First-principles data

PBEsol predicts that an ordered substitutional alloy with Ge occupying 1/8 of the In sites in indium phosphide InP in No. 216 (In$_7$GeP$_8$ (F$\bar{4}$3m), uncharged cell, pure shear stress on (111) along [11$\bar{2}$], other stresses zero) has a true shear stress τ at γ = 1.4% of 0.28 GPa, a true shear stress τ at γ = 3.5% of 0.67 GPa, a true shear stress τ at γ = 7% of 1.23 GPa, a true shear stress τ at γ = 10.5% of 1.64 GPa, a true shear stress τ at γ = 14% of 1.98 GPa and a true shear stress τ at γ = 17.5% of 2.30 GPa.

RPBE predicts that the titanium oxide TiO$_2$ in No. 141 (anatase, shearing (001) planes in the [010] direction, other stresses allowed to relax) has a true shear stress τ at γ = 19.2% of 5.02 GPa.

PBEsol predicts that Hf in No. 194 (shear plane (0001), shear direction [1$\bar{1}$00], remaining stresses zero) has a true shear stress τ at γ = 1.4% of 0.74 GPa, a true shear stress τ at γ = 3.5% of 1.81 GPa, a true shear stress τ at γ = 7% of 3.39 GPa, a true shear stress τ at γ = 10.5% of 4.59 GPa, a true shear stress τ at γ = 12.2% of 5.03 GPa and a true shear stress τ at γ = 14% of 5.33 GPa.

r²SCAN gives In in No. 139 (body-centered tetragonal, relaxed shear in the (011)[11$\bar{1}$] system) (remark: in r2SCAN the structure is unstable, or nearly so, even before it's strained; so low a stress is rough, and there may be a later peak) a true shear stress τ at γ = 4.8% of 0.12 GPa.